DFT results

| crystal | symmetry | system | theory | remark | result |
|---|---|---|---|---|---|
| cubic SrGd2O4 | Fd-3m, no. 227 | - | r2SCAN meta-GGA | - | theoretical widest gap near the Fermi level 3.746 eV; theoretical gap between filled and empty levels 3.746 eV |
| cubic TiAu2Al(110) surface | Fm-3m, no. 225 | film 11.3 angstroms in thickness | r2SCAN meta-GGA | - | work function 4.64 eV |
| MAX-phase Ta2GaC | - | Mn atom occupying a Ga lattice site, 1 out of 8 | DFT (PBEsol) | - | density of states within about 0.4 eV of the Fermi level 0.381 states/eV per atom; spin polarisation near the Fermi level -1.28 %; net spin moment of the cell 2.654 μB; largest spin moment on one atom 2.945 μB |
| NiHfAs2 | - | (001)-oriented film, roughly 13 angstroms thick, using the ordered phase's crystallographic axes, outermost arsenic atoms replaced by phosphorus | HSE06 hybrid DFT | - | theoretical band gap 0.00 eV |
| MgSnAt4 | - | neutral At monovacancy (next to 1 Mg and 2 Sn) in a sheet, periodic cell with 36 atoms | rMS-RPBEl | - | net spin moment of the cell 1 μB; largest spin moment on one atom 0.197 μB |
| TaIr | I41/amd | Nb substituting for Ta, 1 in 18 | r2SCAN+rVV10 | - | density of states within about 0.4 eV of the Fermi level 0.523 states/eV per atom |
| orthorhombic RbHg2InTe4 | I222, no. 23 | neutral Hg-on-In antisite, 32-atom supercell, referenced to the pure elements | DFT-LDA | doubtful: it includes the strain energy of another functional's geometry | formation energy 1.43 eV |
| Mg3Ir2PdIn3 | P-62m | - | DFT (PBEsol) | - | density of states within about 0.2 eV of the Fermi level 0.376 states/eV per atom; shear modulus (Hill average) 44.77 GPa; Young's modulus (Hill average) 118.4 GPa; elastic constant C11 196.3 GPa; elastic constant C12 104.8 GPa; elastic constant C13 73.38 GPa |
| CsRbTe3 | Cmc21 | (110) surface, 6.8 Å film | DFT (PBEsol) | - | surface energy 0.17 J/m² |
| triclinic CdHg5Te6 | P1, no. 1 | - | r2SCAN meta-GGA | - | lattice constant a 4.648 Å; lattice constant b 8.053 Å; lattice constant c 12.29 Å |
| orthorhombic Sc3Mn2PdGe3(010) surface | Amm2, no. 38 | film 5.6 angstroms in thickness | r2SCAN meta-GGA | not the ground state | density of states within about 0.2 eV of the Fermi level 0.608 states/eV per atom; spin polarisation near the Fermi level 36.76 %; largest spin moment on one atom 4.106 μB |
| monoclinic CuTi2O5 | C2/c, no. 15 | neutral O monovacancy (4-fold site), periodic cell with 32 atoms | r2SCAN meta-GGA | - | largest spin moment on one atom 0.505 μB |
| monoclinic PdV2S2Se4 | C2/m, no. 12 | - | r2SCAN+rVV10 | - | volume 19.3 Å³ per atom |
| NiAs-type scandium monotelluride | P63/mmc, no. 194 | Sn atom occupying a Sc lattice site, 1 out of 24 | r2SCAN+rVV10 | - | substitution energy 3.14 eV |
| tetragonal AuO(110) surface | I41/a, no. 88 | film 4.8 angstroms in thickness | r2SCAN meta-GGA | - | surface energy 0.96 J/m² |
| orthorhombic Ti2GeO6 | C222, no. 21 | - | DFT-LDA | - | volume 18.5 Å³ per atom |
| orthorhombic WAg(100) surface | Cmme, no. 67 | film 4.7 angstroms in thickness | DFT (PBEsol) | - | work function 4.33 eV |
| B2 DyAl(110) surface | - | film 5.0 angstroms in thickness | DFT-LDA | doubtful: the cells may be in different spin or electronic states, so their differences needn't come from the stated change | density of states within about 0.2 eV of the Fermi level 0.732 states/eV per atom; spin polarisation near the Fermi level 0.13 %; largest spin moment on one atom 5.188 μB |
| cubic CsInBr3(110) surface | Fm-3m, no. 225 | film 8.0 angstroms in thickness | HISS | - | electron affinity 3.58 eV |
| tetragonal Pd3CuZn2 | P4/mmm, no. 123 | - | SCAN | - | density of states within about 0.4 eV of the Fermi level 0.272 states/eV per atom |
| trigonal ordered Hf0.4Zr0.2Ti0.4S2 | P3m1, no. 156 | - | HSE12 | - | theoretical widest gap near the Fermi level 1.365 eV; theoretical gap between filled and empty levels 1.365 eV |
| trigonal CoPt2O6(10-10) surface | P-31m, no. 162 | film 13.2 angstroms in thickness | r2SCAN meta-GGA | - | work function 5.63 eV |
| tetragonal Y2Pd4ZnSi3 | P-4m2, no. 115 | Ag atom occupying a Zn lattice site, 1 out of 4 | HSE06 hybrid DFT | - | density of states within about 0.4 eV of the Fermi level 0.434 states/eV per atom |
| orthorhombic SrMgGe | Pnma, no. 62 | P atom occupying a Ge lattice site, 1 out of 8 | optB86b-vdW | doubtful: it includes the strain energy of another functional's geometry | substitution energy -0.48 eV |